Computed values

We ran r2SCAN+rVV10 on Ac2PbBr2 (R-3m, no. 166) and found that its exfoliation energy is 11.2 meV/Å², its exfoliation energy is 44 meV/atom and its exfoliation energy from a better stacking is 15.5 meV/Å².